First-principles data

GeF(NH$_2$)⁻(g) → GeF⁻(g) + NH$_2$(g)
functional: ωB97M-V//ωB97X-D3(BJ)
remark: not checked against measurements
dissociation energy at 0 K: 3.05 eV

CoF(CO)$_2$⁻(g) → Co(CO)$_2$(g) + F⁻(g)
functional: ωB97M-V//ωB97X-D3(BJ)
remark: not checked against measurements; the double hybrid and the other functionals disagree; unsure, as CCSD(T) disagrees; spin-contaminated
dissociation energy at 0 K: 2.76 eV

gas-phase dissociation InMe2(dmp)⁺ → InMe(dmp)⁺ + CH3, dmp: 3-dimethylaminopropyl
functional: ωB97M-V//ωB97X-D3(BJ)
remark: not checked against measurements
dissociation energy at 0 K: 0.71 eV

the gas-phase dissociation MoF4Cl2⁻ → MoF3Cl2 + F⁻
functional: ωB97M-V//ωB97X-D3(BJ)
remark: not checked against measurements
dissociation energy at 0 K: 4.47 eV

gas-phase dissociation AlMeF2⁻ → AlF2⁻ + CH3
functional: ωB97M-V//ωB97X-D3(BJ)
remark: not checked against measurements
dissociation energy at 0 K: 1.93 eV

fragmentation of gaseous IrH$_2$⁺ to IrH⁺ and a neutral H atom
functional: ωB97M-V//ωB97X-D3(BJ)
remark: not checked against measurements
dissociation energy at 0 K: 3.09 eV

breakup of the free negative ion MoCl$_5$(SH)⁻ into MoCl$_4$(SH)⁻ and Cl fragments
functional: ωB97M-V//ωB97X-D3(BJ)
remark: not checked against measurements; far from the other functionals
dissociation energy at 0 K: 1.49 eV

breakup of the free negative ion MgF$_2$⁻ into MgF⁻ and F fragments
functional: ωB97M-V//ωB97X-D3(BJ)
remark: not checked against measurements
dissociation energy at 0 K: 5.19 eV

SeO$_2$Cl⁺(g) dissociating from its rearranged geometry to SeOCl⁺(g) and O(g)
functional: ωB97M-V//ωB97X-D3(BJ)
remark: not checked against measurements
dissociation energy at 0 K: 2.28 eV

gas-phase dissociation MoCl3(PMe3)2⁺ → MoCl2(PMe3)2⁺ + Cl
functional: ωB97M-V//ωB97X-D3(BJ)
remark: not checked against measurements; a ground state's spin is unsure
dissociation energy at 0 K: 3.52 eV

gas-phase dissociation Si(NEtMe)(OMe)3⁺ → Si(OMe)3⁺ + NEtMe
functional: ωB97M-V//ωB97X-D3(BJ)
remark: not checked against measurements
dissociation energy at 0 K: 2.78 eV

the gas-phase dissociation PhNO2⁻ → C6H4NO2 (SMILES O=[N+]([O-])c1[c]cccc1) + H⁻, parent molecule: nitrobenzene
functional: ωB97M-V//ωB97X-D3(BJ)
remark: not checked against measurements
dissociation energy at 0 K: 5.25 eV

fragmentation of gaseous MoO$_2$F⁺ to MoOF⁺ and a neutral O atom
functional: ωB97M-V//ωB97X-D3(BJ)
remark: not checked against measurements; unsure, as CCSD(T) disagrees
dissociation energy at 0 K: 4.85 eV

the gas-phase dissociation TaOBr⁻ → TaBr⁻ + O
functional: ωB97M-V//ωB97X-D3(BJ)
remark: not checked against measurements
dissociation energy at 0 K: 8.41 eV

the gas-phase dissociation MoCp2Me2⁻ → MoCp2Me⁻ + CH3
functional: ωB97M-V//ωB97X-D3(BJ)
remark: not checked against measurements
dissociation energy at 0 K: 1.31 eV

the gas-phase dissociation Ni(EtCp)F⁺ → Ni(EtCp) + F⁺
functional: ωB97M-V//ωB97X-D3(BJ)
remark: not checked against measurements; spin-contaminated
dissociation energy at 0 K: 14.40 eV

the gas-phase dissociation AlMe2(SH)⁺ → AlMe2⁺ + SH
functional: ωB97M-V//ωB97X-D3(BJ)
remark: not checked against measurements
dissociation energy at 0 K: 1.06 eV

gas-phase dissociation GaMe(PH3)⁻ → Ga(PH3) + CH3⁻
functional: ωB97M-V//ωB97X-D3(BJ)
remark: not checked against measurements; a structure keeps a stray imaginary mode; more diffuse functions might bind the anion more; the ion is at best metastable
dissociation energy at 0 K: 2.43 eV

reaction Nb(OH)3⁺(g) → Nb(OH)2(g) + OH⁺(g)
functional: ωB97M-V//ωB97X-D3(BJ)
remark: not checked against measurements
dissociation energy at 0 K: 11.22 eV

gas-phase dissociation TaCl5(C2H4)⁺ (rearranged) → TaCl5 + C2H4⁺
functional: ωB97M-V//ωB97X-D3(BJ)
remark: not checked against measurements
dissociation energy at 0 K: 1.20 eV

the gas-phase dissociation C2F5CH2OH⁻ (in loosely held pieces) → CF3CF2CHOH⁻ (rearranged) + H, parent molecule: 2,2,3,3,3-pentafluoro-1-propanol
functional: ωB97M-V//ωB97X-D3(BJ)
remark: not checked against measurements
dissociation energy at 0 K: 0.66 eV

gas-phase dissociation IrCp(C2Me2)(CO)⁻ (rearranged) → Ir(C2Me2)(CO)⁻ + Cp, C2Me2: 2-butyne
functional: ωB97M-V//ωB97X-D3(BJ)
remark: not checked against measurements
dissociation energy at 0 K: 2.37 eV

gas-phase dissociation GeCl2(OtBu)⁺ → GeCl2 + OtBu⁺ (rearranged)
functional: ωB97M-V//ωB97X-D3(BJ)
remark: not checked against measurements; the ion is at best metastable
dissociation energy at 0 K: -0.18 eV

gas-phase dissociation SrMe⁺ → Sr + CH3⁺
functional: ωB97M-V//ωB97X-D3(BJ)
remark: not checked against measurements
dissociation energy at 0 K: 6.01 eV